Simulation summary

crystal, case, theory, remark, harmonic wavenumber [1/cm]
"SiO2 (amorphous, surface OH: 4.1 nm⁻²)", "band of the N-C stretch of CH3 bonded to N (mixed with the N-C stretch of CH2 bonded to C and N; the higher in wavenumber of 2 such; one mode per cell) at the reacting site before the step (O)2Hf(NEtMe)2* + H2O → (O)2Hf(NEtMe)(OH)* + HNEtMe (earlier: Hf(NEtMe)4 binds at O-H and loses NEtMe as HNEtMe, then the grafted group loses NEtMe as HNEtMe to another O-H), slab model with a cell area of 1.5 nm²", rev-vdW-DF2, "such values missed their lab check in r2SCAN+rVV10; one small patch, and a learned potential made the glass", 1129